Computed values

We ran r2SCAN on OsY2 (#62) and found that its shear modulus is 20 GPa and its Young's modulus is 57 GPa.

When CaO9Zr4 (#12) is calculated with r2SCAN, the shear modulus is 58 GPa and the Young's modulus is 156 GPa.

We ran r2SCAN on AlFe47Ge16 (#139) and found that its shear modulus is 72 GPa and its Young's modulus is 189 GPa.

We ran r2SCAN on B2CCe (#166) and found that its shear modulus is 125 GPa and its Young's modulus is 296 GPa.